At the r2SCAN level, Al<sub>2</sub>Zn<sub>4</sub>AgCuSe<sub>8</sub> (space group Cm, no. 8) shows a hole effective mass (harmonic mean over directions) of 0.450 m₀ and a mixing energy relative to AgZn<sub>2</sub>AlSe<sub>4</sub> and CuZn<sub>2</sub>AlSe<sub>4</sub> in the Pm structure of 3.730 meV per atom. According to PET-MAD-S 1.6 (machine-learned potential), Sr<sub>4</sub>Ba<sub>4</sub>Si<sub>3</sub>Ge (space group P-43m, no. 215) has a shear modulus (VRH average) of 14.43 GPa, a Young's modulus (Voigt–Reuss–Hill average) of 36.92 GPa, a maximum phonon frequency at Γ (simulation cell) of 206.7 cm-1, a mixing energy relative to BaSrSi and BaSrGe in the F-43m structure of -0.265 meV per atom, a ν (Hill average) of 0.279 and a longitudinal sound velocity v<sub>l</sub> (polycrystalline) of 3.575 km/s. At the HSE06 level, the (1 0 0) facet of CoZrBC (space group P4/nmm, no. 129) (slab thickness = 6.7 Å) shows a density of states N(E) averaged over approximately E<sub>F</sub> ± 0.2 eV of 0.311 states/eV per atom. According to HISS+SOC, the (1 1 0) facet of V<sub>2</sub>TiBaO<sub>8</sub> (space group C2/m, no. 12) (slab thickness = 14.1 Å) has a valence band maximum below the vacuum level of 6.42 eV. According to HSE06, HfSb<sub>2</sub> (space group I4/mcm, no. 140) has a density of states N(E) averaged over approximately E<sub>F</sub> ± 0.4 eV of 0.225 states/eV per atom. According to WC, the (0 1 0) facet of CdTe (space group Pbca, no. 61) (slab thickness = 9.2 Å) has a valence band maximum below the vacuum level of 5.41 eV. In the lab, CdTe (phase not stated) shows an ionisation energy of 5.78 eV (p-type, quoted as hole affinity). At the r2SCAN level, the (11-20) facet of Ga<sub>2</sub>In<sub>2</sub>AsSb<sub>3</sub> (space group P3m1, no. 156) (slab thickness = 8.8 Å) shows a γ<sub>surf</sub> of 0.33 J m-2. At the r2SCAN level, neutral antisite phosphorus on the antimony sublattice (P<sub>Sb</sub>) (site 2 of 5) in In<sub>6</sub>PSb<sub>5</sub> (space group Cm, no. 8) (36-atom host supercell, chemical potentials taken from the elemental phases) shows a formation enthalpy of 0.04 eV. At the r2SCAN level, a neutral Li vacancy (site 1 of 3) in Li3VOF5 (space group P1) (30-atom cell, from the pure elements) shows a formation enthalpy of 4.17 eV. At the LDA level, the (1 0 0) facet of ferruccite (NaBF<sub>4</sub>) (space group Cmcm, no. 63) (slab thickness = 3.4 Å) (remark: doubtful: it includes the strain energy of another functional's geometry) shows a γ<sub>surf</sub> of 0.22 J m-2. At the r²SCAN+rVV10 level, a silver substitutional on gold (Ag<sub>Au</sub>) in Au<sub>2</sub>LaGe<sub>2</sub> (space group I4/mmm, no. 139) (1 out of 10) shows a substitution energy of 0.25 eV. According to HLE17, a gallium substitutional on niobium (Ga<sub>Nb</sub>) in fergusonite NbYO<sub>4</sub> (space group C2/c, no. 15) (1 out of 4) has a net spin magnetic moment per cell of 2.002 Bohr magnetons and a maximum atom-resolved spin moment of 0.720 Bohr magnetons. At the HSE06 level, the (1 0 0) facet of In<sub>2</sub>STe<sub>2</sub> (space group Imm2, no. 44) (slab thickness = 8.7 Å) shows a calculated E<sub>g</sub>^dir of 2.282 eV. According to BEEF-vdW, the (10-10) facet of Ga<sub>3</sub>Pd<sub>2</sub>RhSc<sub>3</sub> (space group P-62m, no. 189) (slab thickness = 6.3 Å) has a work function φ of 3.76 eV. According to LDA+SOC, the (001) surface of Mn5Ga6 (space group Immm) (5.9 Å film) (remark: doubtful: it includes the strain energy of another functional's geometry) has a γ<sub>surf</sub> of 1.96 J m-2. At the HSE06+D3 level, a two-dimensional (2D) nanosheet of Sn<sub>2</sub>SSe<sub>3</sub> (space group Pmn2<sub>1</sub>, no. 31) (layer count 1) shows a calculated energy gap of 1.60 eV. At the HSE06 level, FeRuTiGe (space group F-43m, no. 216) shows a calculated largest energy gap near the Fermi level of 1.343 eV and a calculated gap between the highest occupied and lowest unoccupied levels of 1.343 eV. At the LDA level, the (1 0 0) facet of HgCd<sub>2</sub>SSe<sub>2</sub> (space group I-4m2, no. 119) (slab thickness = 6.4 Å) shows a valence band maximum below the vacuum level of 5.72 eV. According to LDA, a neutral tin monovacancy (V<sub>Sn</sub>) (site 2 of 2) in Sn<sub>4</sub>CaSe<sub>5</sub> (space group Immm, no. 71) (30-atom host supercell, chemical potentials taken from the elemental phases) has a formation enthalpy of 0.89 eV. At the PBEsol level, a molybdenum substitutional on tantalum (Mo<sub>Ta</sub>) (site 1 of 2) in VNbTa<sub>2</sub>O<sub>10</sub> (space group Amm2, no. 38) (1 out of 4) shows a substitution energy of 3.04 eV. At the HSE06 level, neutral boron in an interstitial position (B<sub>i</sub>) in NbTa<sub>2</sub>N<sub>3</sub> (space group P6<sub>3</sub>/mmc, no. 194) (periodic cell with 48 atoms) shows a density of states N(E) averaged over approximately E<sub>F</sub> ± 0.4 eV of 0.238 states/eV per atom. According to HSE06, TiGeO<sub>4</sub> (space group Cm, no. 8) has a lattice parameter along the a axis of 11.82 Å, a lattice parameter b of 3.656 Å and a cell length c of 6.545 Å. According to PBEsol, the (0 0 1) facet of AuLa<sub>2</sub> (space group Pnma, no. 62) (slab thickness = 14.1 Å) has a γ<sub>surf</sub> of 0.89 J m-2. According to HISS, a (110)-cut slab of Ga<sub>2</sub>PdRu (ca. 9 Å thick, outermost gallium exchanged for indium) has a work function φ of 4.42 eV.